1. MnI2, sheet, on the lattice of MgI2: GGA-PBEsol mean distance to the nearest neighbour 2.877 Å, height between the outermost atoms 3.224 Å, mean distance from the Mn site to its 6 nearest neighbours 2.877 Å
2. Pb4SnSe5 (space group R-3m, No. 166), +1% biaxial strain in (0001), no Poisson relaxation: GGA-PBEsol mean distance to the nearest neighbour 3.049 Å, shortest distance from Se to its first shell of neighbours 3.010 Å, longest distance from Se to its first shell of neighbours 3.073 Å
3. CuGaTi2O6 (space group R3, No. 146), +1.6% [1-100] uniaxial strain, lateral dimensions fixed: GGA-PBE mean distance to the nearest neighbour 1.922 Å, shortest distance from Ga to its first shell of neighbours 1.973 Å, longest distance from Ga to its first shell of neighbours 2.130 Å
4. Zr2GaBi (space group Amm2, No. 38), +1.5% [001]/[010] shear strain: GGA-PBEsol mean distance to the nearest neighbour 2.748 Å, shortest distance from Ga to its first shell of neighbours 2.639 Å, longest distance from Ga to its first shell of neighbours 2.860 Å
5. YTaBr7Cl (space group P1, No. 1), +2.4% biaxial strain in (100), no Poisson relaxation: PBE+D3(BJ) mean distance to the nearest neighbour 2.538 Å, shortest distance from Cl to its first shell of neighbours 2.402 Å, longest distance from Cl to its first shell of neighbours 2.402 Å
6. CaCdCl4, sheet: GGA-PBEsol mean distance to the nearest neighbour 2.652 Å, height between the outermost atoms 2.881 Å, lattice constant a 3.937 Å, lattice constant b 6.777 Å, mean distance from the Ca site to its 6 nearest neighbours 2.719 Å
7. tantalum(IV) telluride (space group Cmce, No. 64), lattice parameters set to ReTe2 values: r2SCAN+D3(BJ) mean distance to the nearest neighbour 2.737 Å, mean distance from the Ta site to its 8 nearest neighbours 2.968 Å
8. Ba2SrTi3O9 (space group Amm2, No. 38), -2.25% [100] uniaxial strain, lateral dimensions fixed: r2SCAN meta-GGA mean distance to the nearest neighbour 2.066 Å, shortest distance from Sr to its first shell of neighbours 2.693 Å, longest distance from Sr to its first shell of neighbours 2.970 Å
9. Mo2S3Se (space group C2/m), +1.6% biaxial strain in the (100) plane, other dimensions held: PBE+D3(BJ) mean distance to the nearest neighbour 2.430 Å, shortest distance from S to its first shell of neighbours 2.406 Å, longest distance from S to its first shell of neighbours 2.416 Å
10. L12 PdNi3: GGA-PBEsol mean distance to the nearest neighbour 2.536 Å, lattice constant a 3.586 Å, mean distance from the Ni site to its 12 nearest neighbours 2.536 Å
11. Bi2SeTe2, sheet: GGA-PBEsol mean distance to the nearest neighbour 3.037 Å, height between the outermost atoms 7.202 Å, lattice constant a 4.264 Å, mean distance from the Bi site to its 6 nearest neighbours 3.050 Å
12. sodium orthothiostannate (space group P-421c, No. 114), +2% [110] uniaxial strain, lateral dimensions fixed: GGA-PBE mean distance to the nearest neighbour 2.607 Å, shortest distance from S to its first shell of neighbours 2.431 Å, longest distance from S to its first shell of neighbours 2.431 Å
13. chromium(III) nitride (space group I4/mmm, No. 139), +1.5% [110]/[001] shear strain: GGA-PBE mean distance to the nearest neighbour 2.060 Å, shortest distance from N to its first shell of neighbours 2.060 Å, longest distance from N to its first shell of neighbours 2.073 Å
14. Ge2BiSb3Te8, sheet, +0.75% biaxial strain in its plane: r2SCAN meta-GGA mean distance to the nearest neighbour 2.961 Å, height between the outermost atoms 11.17 Å, shortest distance from Bi to its first shell of neighbours 3.090 Å, longest distance from Bi to its first shell of neighbours 3.205 Å
15. Pb3Ge7 (space group R3m, No. 160), lattice parameters set to Sn3Ge7 values: GGA-PBEsol mean distance to the nearest neighbour 2.518 Å, mean distance from the Pb site to its 4 nearest neighbours 2.636 Å
16. W2MoSi6 (space group C222, No. 21), +1.5% [100] uniaxial strain, lateral dimensions fixed: GGA-PBEsol mean distance to the nearest neighbour 2.565 Å, shortest distance from Mo to its first shell of neighbours 2.573 Å, longest distance from Mo to its first shell of neighbours 2.671 Å
17. KLaSn2O6 (space group P4/mmm), +2.25% shear strain between [110] and [001]: GGA-PBEsol mean distance to the nearest neighbour 2.179 Å, shortest distance from Sn to its first shell of neighbours 2.007 Å, longest distance from Sn to its first shell of neighbours 2.072 Å
18. Sn3SeTe2 (space group P-3m1, No. 164), lattice parameters set to Pb3SeTe2 values: GGA-PBEsol mean distance to the nearest neighbour 3.142 Å, mean distance from the Sn site to its 6 nearest neighbours 3.166 Å
19. Ge9Si (space group I-4m2, No. 119), +2.4% [001]/[100] shear strain: GGA-PBEsol mean distance to the nearest neighbour 2.429 Å, shortest distance from Ge to its first shell of neighbours 2.403 Å, longest distance from Ge to its first shell of neighbours 2.466 Å
20. copper indium phosphorus selenide, sheet, uniaxial strain of +1% parallel to the shortest primitive vector: GGA-PBEsol mean distance to the nearest neighbour 2.303 Å, height between the outermost atoms 3.374 Å, shortest distance from Se to its first shell of neighbours 2.206 Å, longest distance from Se to its first shell of neighbours 2.210 Å, transverse strain in the plane -0.360 %
21. wurtzite beryllium monoxide (space group P63mc, No. 186), +3% [11-20] uniaxial strain, lateral dimensions fixed: GGA-PBEsol mean distance to the nearest neighbour 1.655 Å, shortest distance from O to its first shell of neighbours 1.655 Å, longest distance from O to its first shell of neighbours 1.671 Å
22. MoTe4Br, sheet, +2% in-plane uniaxial strain perpendicular to the shortest lattice vector, other dimensions fixed: GGA-PBEsol mean distance to the nearest neighbour 2.748 Å, height between the outermost atoms 4.488 Å, shortest distance from Te to its first shell of neighbours 2.695 Å, longest distance from Te to its first shell of neighbours 2.926 Å
23. Zr2N2ClBr (space group Pmm2), on the lattice of Ti2N2ClBr: PBE+D3(BJ) mean distance to the nearest neighbour 2.240 Å, mean distance from the Zr site to its 4 nearest neighbours 2.082 Å
24. Pd8Ge3Si (space group Pmm2, No. 25), lattice parameters set to Ni8Ge3Si values: r2SCAN meta-GGA mean distance to the nearest neighbour 2.349 Å, mean distance from the Pd site to its first shell of neighbours 2.550 Å